First-principles data

[HSE06] PtAu3 (#25): E_f = 0.0 eV per atom
[r2SCAN] InOF (#14): E_f = -2.3 eV per atom
[MACE-MPA-0+D3(BJ) (machine-learned potential)] Sr3CaS2O2 (Cmmm): E_f = -2.4 eV per atom
[PET-OMAD-S (machine-learned potential)] SrSn2Se3 (P-3m1): E_f = -1.0 eV per atom
[RPA@r²SCAN] ScSbO4 (Cmmm): E_f = -2.6 eV per atom
[LDA] LaCeIr2Ga6 (Amm2): E_f = -0.6 eV per atom
[r2SCAN] GaAlS3 (Cc): E_f = -1.0 eV per atom
[PET-OMat-S (machine-learned potential)] Ca2ZnNAs (#11): E_f = -0.9 eV per atom
[rVV10] H3OCl (R3m): E_f = -0.9 eV per atom
[LDA] ordered Zr0.25Ti0.75S2 (#166): E_f = -1.5 eV per atom
[LDA] Ti3MoAl2 (P4/mmm) (remark: doubtful: it includes the strain energy of another functional's geometry): E_f = -0.4 eV per atom
[rev-vdW-DF2] Pb4SSe2Te (#160): E_f = -0.4 eV per atom
[HSE06] HfNi2Si2 (I4/mmm): E_f = -0.8 eV per atom
[RPA@r²SCAN] Cu3Zn (#25): E_f = -0.1 eV per atom [measured: Cu3Zn (phase not stated): formation enthalpy -30.1 kJ/mol (298 K)]
[LDA] FeGa (Cmcm) (remark: not the ground state): E_f = -0.1 eV per atom
[HSE06] WMoSiGe3 (#38) (remark: doubtful: it includes the strain energy of another functional's geometry): E_f = -0.1 eV per atom